Simulation summary

Q: What does r²SCAN with HSE06 band edges give for W on AlN(10-10) (remark: this method failed its lab check)?
A: The n-type barrier height is 2.50 eV and the p-type barrier height is 3.11 eV.

Task: estimate the r²SCAN+rVV10 with HSE06 band edges result for a film of Ta2Ni(211) on MgS(100) (remark: this method failed a lab check: a barrier's change between two metals on one substrate).
Answer: n-type barrier height 0.43 eV and p-type barrier height 3.41 eV

Task: estimate the r²SCAN with HSE06 band edges result for the Ni2Si/Si(001) contact, with interfacial Y (remark: this method failed its lab check).
Answer: n-type barrier height 0.40 eV and p-type barrier height 0.72 eV

Task: estimate the r²SCAN+rVV10 with HSE06 band edges result for a film of Pt2Si(112) on rhombohedral MoS2(0001) (remark: this method failed a lab check: a barrier's change between two metals on one substrate).
Answer: n-type barrier height 0.60 eV and p-type barrier height 0.81 eV

Q: What does r²SCAN with HSE06 band edges give for the PtTe2/AlGaN2(0001) contact (remark: this method failed its lab check)?
A: The n-type barrier height is 0.90 eV and the p-type barrier height is 3.29 eV.

Q: What does r²SCAN with HSE06 band edges give for the Ga/GaP(001) contact (remark: this method failed a lab check: a barrier's change between two contacts on one III–V crystal; this method failed a lab check: a barrier's change between two nitrides or other such compounds on Si or Ge)?
A: The n-type barrier height is 1.30 eV and the p-type barrier height is 0.94 eV.

Task: estimate the r²SCAN with HSE06 band edges result for the Zr2Si/H-terminated diamond(110) contact (remark: this method failed its lab check).
Answer: n-type barrier height 4.48 eV and p-type barrier height 0.82 eV

Task: estimate the r²SCAN+rVV10 with HSE06 band edges result for monolayer GaSe on Ta(100) (remark: the sheet didn't stay whole; this method failed a lab check: a barrier's change between two contacts, against spectra).
Answer: n-type barrier height 1.876 eV and p-type barrier height 1.112 eV

Task: estimate the r²SCAN with HSE06 band edges result for the PtBi/GaN(10-10) contact (remark: this method failed its lab check).
Answer: n-type barrier height 1.36 eV and p-type barrier height 1.79 eV

Task: estimate the r²SCAN+rVV10 with HSE06 band edges result for ML HfSe2 contacted by Pd(111) (remark: this method failed a lab check: a barrier's change between two contacts, against spectra).
Answer: n-type barrier height 0.402 eV and p-type barrier height 0.734 eV

Q: What does r²SCAN+rVV10 with HSE06 band edges give for a film of NdPt2(100) on tetragonal GeO2(100) (remark: this method failed a lab check: a barrier's change between two metals on one substrate; 4f levels left out)?
A: The n-type barrier height is 0.69 eV and the p-type barrier height is 3.06 eV.

Q: What does r²SCAN+rVV10 with HSE06 band edges give for a film of WN(0001) on Lu2WO6(001) (remark: this method failed a lab check: a barrier's change between two metals on one substrate)?
A: The n-type barrier height is 0.99 eV and the p-type barrier height is 3.75 eV.